We ran r2SCAN+rVV10 on the reaction O-H* + O-P(NMe2)2* → (O)2P(NMe2)* + HNMe2 (later ligand exchange; following O-H* + P(NMe2)3 → O-P(NMe2)2* + HNMe2; the grafted P is bonded to one O of the surface) on amorphous SiO$_{2}$ surface with 4.1 OH groups per square nanometer (1.45 nm² supercell) (remark: one patch of a glass that a learned potential made) and found that its length of the new P-O bond in the product is 1.69 Å.